First-principles data

[SG4] rhombohedral PbTe₂Zn in R3m, No. 160, +1% equibiaxial strain in (0001): hole mass (harmonic mean over directions) = 0.413 m_e